Computed values

Sc3CuAu2In3 (space group P-62m, hexagonal)
functional: r²SCAN
bulk elastic modulus: 102 GPa

CaSb2F8 (space group C2/m, monoclinic)
functional: r²SCAN+rVV10
bulk elastic modulus: 33 GPa

ScGe2 (space group Cmcm)
functional: r²SCAN
bulk elastic modulus: 86 GPa

CrAlGe (space group Fdd2, orthorhombic)
functional: r²SCAN
bulk elastic modulus: 86 GPa